Simulation summary

formula; functional; D_calc [g/cm^3]; expt.
cobalt(II) aluminate spinel; r2SCAN+U; 4.41; density = 4370 kg/m³ (291 K)